Simulation summary

| Formula | Space group | System | Method | Result |
|---|---|---|---|---|
| MgNi6In5 (100) surface | C2/m | film thickness 6.5 Å | DFT (r2SCAN) | calculated band gap 0.00 eV |
| Ta3Al2 | P4/mbm | (100) surface, 13.8 Å film | MACE-MPA-0 (machine-learned potential) | surface energy 2.33 J/m2 |
| WTe3O12 | R-3 | - | DFT (r2SCAN) | density 6.691 g/cm³; mean distance to the nearest neighbour 1.906 Å; lattice constant a 4.990 Å; lattice constant c 26.19 Å; mean distance from Te to its 6 nearest neighbours 1.910 Å; mean distance from W to its 6 nearest neighbours 1.905 Å |
| NbCu2 (10-10) surface | P6_3/mmc | film thickness 4.2 Å | DFT (PBEsol) | work function 4.07 eV |